DFT results

compound, space group, functional, formation energy per atom [eV/atom]
NSeTa, "R-3m, rhombohedral", r2SCAN+rVV10, -1.2